- bare TiN(111), ending in Ti, surface Ti atom (bonded to 3 N, and to O and Ru of the adsorbate; 0.2 Å above the adsorbate-free surface's top heavy atom) beside reacted RuO4 (split into Ru (on Ti) and 4 × O (on Ti)), θ = 1.08 nm⁻²: RPBE ΔSCF on r2SCAN+rVV10 geometries (remark: its lab check passed, but had no case like this; its calibration, in a metal, may not carry over; other products may be lower) BE(Ti 2p3/2) relative to the Fermi edge with single-line experimental calibration 454.64 eV
- hydroxylated anatase TiO2 (001) facet with 4.7 singly coordinated OH groups per nm², surface Ti atom (bonded to 5 O, and to O of the adsorbate; 1.6 Å below the adsorbate-free surface's top heavy atom; one of 3 alike) beside intact adsorbed Hf(OMe)4, θ = 0.78 nm⁻²: r2SCAN ΔSCF on r2SCAN+rVV10 geometries (remark: its lab check passed, but had no case like this; the real surface's full reconstruction is left out; its calibration, in a metal, may not carry over; less sure for a transition metal in a compound) binding energy Eb of the titanium 2p3/2 level with respect to the vacuum level of the surface without adsorbates (calibrated to one measured line) 463.40 eV